DFT results

r²SCAN predicts that Mg12AuIn3 in P4/mmm has a width of hyperbolic range of 0.00 eV and a mean interband ε2 from 800 to 2500 nm of 60.

r²SCAN predicts that Ca2Cu4AgGa3 in P-4m2 has a width of hyperbolic range of 0.00 eV and a mean interband ε2 from 800 to 2500 nm of 39.

r²SCAN gives Mg3Pd in Pnma a width of hyperbolic range of 0.00 eV and a mean interband ε2 from 800 to 2500 nm of 46.

r²SCAN gives BaZnGe in P6_3/mmc a width of hyperbolic range of 0.00 eV and a mean interband ε2 from 800 to 2500 nm of 14.

r²SCAN gives CaIrSn in Pnma a width of hyperbolic range of 0.00 eV and a mean interband ε2 from 800 to 2500 nm of 31.

r²SCAN predicts that SrPd2Al2 in I4/mmm has a width of hyperbolic range of 0.00 eV and a mean interband ε2 from 800 to 2500 nm of 39.

r2SCAN+rVV10 gives K2RhBr2Cl4 in I4/mmm a width of hyperbolic range of 0.00 eV and a mean interband ε2 from 800 to 2500 nm of 0.45.

r²SCAN predicts that Mg8PdAu2 in Immm has a width of hyperbolic range of 0.00 eV and a mean interband ε2 from 800 to 2500 nm of 40.

r²SCAN predicts that LiSrMgAu2 in I-4m2 has a width of hyperbolic range of 0.00 eV and a mean interband ε2 from 800 to 2500 nm of 34.

r²SCAN gives Ta3GeC in Cmcm a width of hyperbolic range of 0.00 eV and a mean interband ε2 from 800 to 2500 nm of 39.

r²SCAN predicts that ScNiPd in C2/m has a width of hyperbolic range of 0.00 eV and a mean interband ε2 from 800 to 2500 nm of 32.

r²SCAN gives Mg in R-3m a width of hyperbolic range of 0.00 eV and a mean interband ε2 from 800 to 2500 nm of 70.